Computed values

An O atom (bonded to 2 In and 2 Zn; 3.33 Å from the defect) at an O vacancy (charge 0; the missing O was bonded to 1 In and 3 Zn; nearest metals In at 1.7 Å, Zn at 1.7 Å, Zn at 1.7 Å, Zn at 2.6 Å and Zn at 3.3 Å) in amorphous ternary oxide containing indium and zinc in a mole ratio of 1 to 1 was studied in LAK on r2SCAN geometries (remark: such values missed their lab check; a learned potential made the glass), where its C_Q(¹⁷O) equals 1.36 MHz.
An O atom (of a hydroxyl; neighbours Ga at 1.94 Å (which has 5 O), In at 2.22 Å (6 O), In at 2.53 Å (6 O); H at 0.999 Å; 1.0 Å from the defect) at interstitial H (charge -1; as a hydroxyl; nearest metals In at 2.5 Å, Ga at 2.6 Å, In at 2.8 Å, In at 2.8 Å and Zn at 2.9 Å) in a-InGaZnO4 at a low density of 5.53 g/cm³ was studied in r2SCAN (remark: such values missed their lab check; a learned potential made the glass; it may ionize in a larger cell; metals trap two of the electrons, and in HSE06 such forms are almost never as stable as charge +1), where its C_Q(¹⁷O) equals -4.79 MHz and its EFG asymmetry parameter η equals 0.48.
An O atom (bonded to 1 In, 2 Ga and 1 Zn at 1.83 to 2.39 Å) in In-Ga-Zn oxide (amorphous, 4:1:1 metal atomic ratio) (quenched structure 1, no defects) was studied in LAK on r2SCAN geometries (remark: such values missed their lab check; a learned potential made the glass), where its C_Q(¹⁷O) equals -3.60 MHz.
An O atom (bonded to 1 Ga and 3 Zn; 3.02 Å from the defect) at an O vacancy holding two H (charge +2; as one H on metal and a hydroxyl; the missing O was bonded to 1 In and 2 Zn; nearest metals Zn at 1.9 Å, In at 2.2 Å, Zn at 2.4 Å, In at 3.1 Å and Zn at 3.6 Å) in In-Ga-Zn oxide (amorphous, 2:1:3 metal atomic ratio) was studied in HSE06 on r2SCAN geometries (remark: such values missed their lab check; a learned potential made the glass), where its C_Q(¹⁷O) equals 3.36 MHz.
An O atom (bonded to 3 In; 3.37 Å from the defect) at an O vacancy (charge 0; the missing O was bonded to 2 In and 2 Zn; nearest metals In at 1.4 Å, Zn at 1.8 Å, Zn at 2.6 Å, In at 2.6 Å and Zn at 3.1 Å) in In-Ga-Zn oxide (amorphous, 5:1:3 metal atomic ratio) was studied in r2SCAN (remark: such values missed their lab check; a learned potential made the glass; the sign means little, as η is near 1), where its C_Q(¹⁷O) equals -3.93 MHz and its EFG asymmetry parameter η equals 0.94.
Within HSE06 on r2SCAN geometries, an O atom (bonded to 1 In, 1 Ga and 1 Zn; 2.72 Å from the defect) at an O vacancy holding one H (charge -1; as H on metal; the missing O was bonded to 1 In and 2 Ga; nearest metals Ga at 1.9 Å, In at 2.0 Å, Ga at 2.7 Å, Zn at 3.1 Å and Zn at 3.3 Å) in In-Ga-Zn oxide (amorphous, 2:1:1 metal atomic ratio) (remark: such values missed their lab check; a learned potential made the glass; it may ionize in a larger cell; metals trap two of the electrons, and in HSE06 such forms are almost never as stable as charge +1) is found to have a C_Q(¹⁷O) of 5.33 MHz.
An O atom (bonded to 2 In and 1 Ga; 2.62 Å from the defect) at an O vacancy (charge +2; the missing O was bonded to 2 In and 2 Ga; nearest metals Ga at 2.2 Å, In at 2.6 Å, In at 2.7 Å, Ga at 2.7 Å and Ga at 3.4 Å) in amorphous ternary oxide containing indium and gallium in a mole ratio of 2 to 1 was studied in LAK on r2SCAN geometries (remark: such values missed their lab check; a learned potential made the glass), where its C_Q(¹⁷O) equals 5.31 MHz.
An O atom (neighbours Zn at 1.99 Å (which has 3 O), Zn at 2.00 Å (4 O), Zn at 2.03 Å (4 O), In at 2.10 Å (5 O); 3.02 Å from the defect) at interstitial H (charge -1; as H on metal; nearest metals Zn at 1.7 Å, Zn at 1.7 Å, In at 2.8 Å, Ga at 3.0 Å and Zn at 3.4 Å) in In-Ga-Zn oxide (amorphous, 1:1:4 metal atomic ratio) was studied in HSE06 on r2SCAN geometries (remark: such values missed their lab check; a learned potential made the glass; usually not the lowest form at this charge), where its C_Q(¹⁷O) equals 2.76 MHz and its EFG asymmetry parameter η equals 0.55.
Within LAK on r2SCAN geometries, an O atom (bonded to 2 Ga and 2 Zn; 2.63 Å from the defect) at interstitial H (charge -1; as H on metal; nearest metals Ga at 1.6 Å, Zn at 2.0 Å, Zn at 2.8 Å, Zn at 2.9 Å and Zn at 3.1 Å) in amorphous ternary oxide containing gallium and zinc in a mole ratio of 1 to 5 (remark: such values missed their lab check; a learned potential made the glass; usually not the lowest form at this charge; includes a lasting rearrangement of the glass) is found to have a C_Q(¹⁷O) of -2.73 MHz.
Within HSE06 on r2SCAN geometries, an O atom (bonded to 3 Ga; 3.38 Å from the defect) at an O vacancy holding one H (charge -1; as H on metal; the missing O was bonded to 4 Ga; nearest metals Ga at 1.9 Å, Ga at 2.1 Å, Ga at 2.2 Å, Ga at 2.3 Å and Ga at 3.2 Å) in Ga2O3 in the amorphous phase (remark: such values missed their lab check; a learned potential made the glass; metals trap two of the electrons, and in HSE06 such forms are almost never as stable as charge +1) is found to have a C_Q(¹⁷O) of 3.81 MHz.
An O atom (bonded to 2 Ga and 1 Zn; 3.23 Å from the defect) at an O vacancy holding one H (charge -1; as H on metal; the missing O was bonded to 3 Ga; nearest metals Ga at 1.5 Å, Ga at 1.7 Å, Ga at 1.9 Å, Ga at 3.3 Å and Ga at 3.5 Å) in amorphous Ga-Zn oxide (Ga:Zn = 5:1) was studied in LAK on r2SCAN geometries (remark: such values missed their lab check; a learned potential made the glass; metals trap two of the electrons, and in HSE06 such forms are almost never as stable as charge +1), where its C_Q(¹⁷O) equals 3.17 MHz.
An O atom (bonded to 2 In and 2 Ga at 1.90 to 2.27 Å) in amorphous In-Ga oxide (In:Ga = 1:2) (defect-free, quenched sample 2) was studied in r2SCAN (remark: such values missed their lab check; a learned potential made the glass), where its C_Q(¹⁷O) equals -2.55 MHz and its EFG asymmetry parameter η equals 0.33.
An O atom (bonded to 3 Zn; 3.12 Å from the defect) at an O vacancy (charge 0; the missing O was bonded to 2 Ga and 2 Zn; nearest metals Ga at 1.4 Å, Ga at 1.6 Å, Zn at 2.1 Å, Zn at 2.6 Å and Ga at 3.4 Å) in amorphous ternary oxide containing gallium and zinc in a mole ratio of 2 to 1 was studied in HSE06 on r2SCAN geometries (remark: such values missed their lab check; a learned potential made the glass), where its C_Q(¹⁷O) equals 5.18 MHz.
Within LAK on r2SCAN geometries, an O atom (bonded to 1 In and 2 Ga at 1.84 to 2.07 Å) in In-Ga-Zn oxide (amorphous, 1:4:1 metal atomic ratio) (quenched structure 1, no defects) (remark: such values missed their lab check; a learned potential made the glass) is found to have a C_Q(¹⁷O) of 4.53 MHz.
Within LAK on r2SCAN geometries, an O atom (bonded to 3 In and 1 Zn; 3.73 Å from the defect) at interstitial H (charge -1; as a hydroxyl; nearest metals In at 2.6 Å, In at 2.6 Å, In at 3.2 Å, Ga at 3.3 Å and Zn at 3.7 Å) in In-Ga-Zn oxide (amorphous, 3:1:1 metal atomic ratio) (remark: such values missed their lab check; a learned potential made the glass; metals trap two of the electrons, and in HSE06 such forms are almost never as stable as charge +1) is found to have a C_Q(¹⁷O) of -1.52 MHz.
An O atom (bonded to 2 In, 1 Ga and 1 Zn; 3.03 Å from the defect) at interstitial H (charge -1; as H on metal; nearest metals In at 1.9 Å, In at 2.0 Å, Ga at 2.8 Å, Ga at 3.0 Å and In at 3.5 Å) in In-Ga-Zn oxide (amorphous, 3:2:1 metal atomic ratio) was studied in HSE06 on r2SCAN geometries (remark: such values missed their lab check; a learned potential made the glass; the structure isn't a minimum in HSE06; usually not the lowest form at this charge), where its C_Q(¹⁷O) equals -4.16 MHz.
An O atom (bonded to 1 Ga and 2 Zn; 3.43 Å from the defect) at an O vacancy (charge 0; the missing O was bonded to 2 In and 2 Zn; nearest metals Zn at 1.7 Å, In at 1.8 Å, In at 2.5 Å, Zn at 2.6 Å and Zn at 3.5 Å) in In-Ga-Zn oxide (amorphous, 1:1:2 metal atomic ratio) was studied in HSE06 on r2SCAN geometries (remark: such values missed their lab check; a learned potential made the glass), where its C_Q(¹⁷O) equals 5.16 MHz.
Within LAK on r2SCAN geometries, an O atom (bonded to 4 In at 2.15 to 2.19 Å) in In2O3 in the amorphous phase (quenched structure 1, no defects) (remark: such values missed their lab check; a learned potential made the glass) is found to have a C_Q(¹⁷O) of 2.18 MHz.
An O atom (bonded to 2 Ga and 1 Zn; 3.67 Å from the defect) at an O vacancy holding one H (charge +1; as H on metal; the missing O was bonded to 3 Ga and 1 Zn; nearest metals Ga at 1.8 Å, Ga at 2.2 Å, Ga at 2.3 Å, Zn at 2.3 Å and Ga at 2.9 Å) in In-Ga-Zn oxide (amorphous, 1:3:2 metal atomic ratio) was studied in HSE06 on r2SCAN geometries (remark: such values missed their lab check; a learned potential made the glass), where its C_Q(¹⁷O) equals 5.66 MHz.
An O atom (bonded to 2 Ga and 1 Zn at 1.83 to 1.96 Å) in In-Ga-Zn oxide (amorphous, 4:2:3 metal atomic ratio) (quenched structure 2, no defects) was studied in LAK on r2SCAN geometries (remark: such values missed their lab check; a learned potential made the glass), where its C_Q(¹⁷O) equals 5.31 MHz.
An O atom (bonded to 4 Zn; 3.76 Å from the defect) at interstitial H (charge -1; as a hydroxyl; nearest metals Zn at 2.2 Å, Zn at 2.3 Å, Zn at 2.4 Å, Zn at 2.6 Å and In at 2.8 Å) in amorphous ternary oxide containing indium and zinc in a mole ratio of 1 to 3 was studied in HSE06 on r2SCAN geometries (remark: such values missed their lab check; a learned potential made the glass; it may ionize in a larger cell; metals trap two of the electrons, and in HSE06 such forms are almost never as stable as charge +1), where its C_Q(¹⁷O) equals 2.24 MHz.
An O atom (bonded to 2 In and 1 Zn at 1.96 to 2.11 Å) in In-Ga-Zn oxide (amorphous, 2:1:2 metal atomic ratio) (quenched structure 4, no defects) was studied in r2SCAN (remark: such values missed their lab check; a learned potential made the glass; the sign means little, as η is near 1), where its C_Q(¹⁷O) equals 4.29 MHz and its EFG asymmetry parameter η equals 1.
Within HSE06 on r2SCAN geometries, an O atom (bonded to 1 In, 1 Ga and 1 Zn; 3.34 Å from the defect) at an O vacancy holding one H (charge -1; as H on metal; the missing O was bonded to 2 Ga and 2 Zn; nearest metals Ga at 1.3 Å, Zn at 1.8 Å, Zn at 2.0 Å, Zn at 3.1 Å and Ga at 3.6 Å) in amorphous In-Ga-Zn oxide (In:Ga:Zn = 1:3:6) (remark: such values missed their lab check; a learned potential made the glass; metals trap two of the electrons, and in HSE06 such forms are almost never as stable as charge +1; includes a lasting rearrangement of the glass) is found to have a C_Q(¹⁷O) of 5.11 MHz.
Within r2SCAN with semicore states, an O atom (bonded to 3 In and 1 Zn at 2.11 to 2.24 Å) in amorphous In-Ga-Zn oxide (In:Ga:Zn = 10:1:1) (defect-free, quenched sample 1) (remark: such values missed their lab check; a learned potential made the glass) is found to have a C_Q(¹⁷O) of 3.48 MHz.